{"formula": "trigonal WMo2VS8", "sg": "No. 156", "case": "Br_S (site 4 of 8), 1 in every 24 substituted", "xc": "DFT (LDA)", "density of states N(E) averaged over approximately EF ± 0.4 eV [states/eV per atom]": 0.196, "total spin magnetic moment of the cell [μ_B]": 0.001, "largest single-site spin moment (m_max) [μ_B]": 0.000}